compound & system & functional & reaction barrier measured from the adsorbed reactant [eV] & activation barrier for the back reaction starting from separately adsorbed products [eV] & ΔE$_{TS}$ relative to the clean surface (gas-phase reference for both) [eV] \\
\hline
N$_{2}$H$_{4}$* → NH$_{2}$NH* + H* on Ru(0001) already carrying 2.0 × 10¹⁴ CH$_{2}$CHCHCH$_{2}$/cm² & supercell area of 1.02 nm² & RPBE//rev-vdW-DF2 & 0.81 & 1.42 & 0.49 \\